Simulation summary

- L12-ordered Fe<sub>3</sub>Pt: MEAM (force field) lowest optical-branch frequency at the BZ center (negative for an imaginary mode) 144.9 1/cm
- W3MoO12 (P4), +1.5% biaxial strain in the (001) plane, other dimensions held: PBE lowest optical-branch frequency at the BZ center (negative for an imaginary mode) -415.3 1/cm
- AlAs<sub>2</sub>Ga<sub>2</sub>Sb (P3m1): r2SCAN lowest optical-branch frequency at the BZ center (negative for an imaginary mode) 50.68 1/cm
- FIPb, 2D sheet, isotropic in-plane strain of -1.5%: vdW-DF-cx lowest optical-branch frequency at the BZ center (negative for an imaginary mode) 41.62 1/cm
- Ga<sub>2</sub>NP (P-4m2): MACE-MPA-0 (machine-learned potential) lowest optical-branch frequency at the BZ center (negative for an imaginary mode) 108.4 1/cm
- HgF2 (Fm-3m): LDA lowest optical-branch frequency at the BZ center (negative for an imaginary mode) 206.4 1/cm, double refraction (n<sub>e</sub> − n<sub>o</sub>) 0.000
- Nb3MoN4 (Pm-3m): MACE-MPA-0 (machine-learned potential) lowest optical-branch frequency at the BZ center (negative for an imaginary mode) -214.7 1/cm
- CdHgS<sub>2</sub> (P3m1), (10-10) in-plane biaxial strain of +2.4%: PET-MAD-S 1.6 (machine-learned potential) lowest optical-branch frequency at the BZ center (negative for an imaginary mode) 32.50 1/cm
- cassiterite (tin dioxide), (110) in-plane biaxial strain of -2%: PBEsol lowest optical-branch frequency at the BZ center (negative for an imaginary mode) 66.19 1/cm
- AgBiCs<sub>2</sub>Sb<sub>2</sub> (P-4m2): PET-MAD-S 1.6 (machine-learned potential) lowest optical-branch frequency at the BZ center (negative for an imaginary mode) 45.44 1/cm
- PTO (PbTiO<sub>3</sub>) (Pm-3m), pressure: 8 GPa: BLYP lowest optical-branch frequency at the BZ center (negative for an imaginary mode) -138.2 1/cm
- cubic potassium hexachlorotellurate (Fm-3m): r2SCAN lowest optical-branch frequency at the BZ center (negative for an imaginary mode) -46.33 1/cm
- GaInO<sub>6</sub>Sc<sub>2</sub> (P-3m1): PBEsol lowest optical-branch frequency at the BZ center (negative for an imaginary mode) 68.91 1/cm, average ε<sub>∞</sub> 4.783
- KTaO3 (Pm-3m): PET-MAD-S 1.6 (machine-learned potential) lowest optical-branch frequency at the BZ center (negative for an imaginary mode) -80.61 1/cm
- HfMo<sub>2</sub>N<sub>3</sub> (C2/m): PET-OMat-S (machine-learned potential) lowest optical-branch frequency at the BZ center (negative for an imaginary mode) 116.8 1/cm
- AlBi2Ga (P3m1), -2.4% [0001] uniaxial strain, lateral dimensions fixed: PBEsol lowest optical-branch frequency at the BZ center (negative for an imaginary mode) 20.60 1/cm